AlFe6GaNi8 in Cmmm, no. 65 | DFT-r2SCAN | volume per atom 11.4 Å3/atom
(100)-oriented Hg4MgSTe4 surface in Imm2, no. 44, slab thickness = 9.1 Å | DFT-HSE06 | calculated direct band gap 1.160 eV